Simulation summary

When a Ga atom (bonded to 4 O at 1.83 to 1.88 Å) in low-density a-InGaZnO4 (ρ = 5.53 g/cm³) (melt-quench model no. 5, without defects) is calculated with r2SCAN with semicore states (remark: such values missed their lab check; a learned potential made the glass), the ⁷¹Ga C_Q is 14.9 MHz.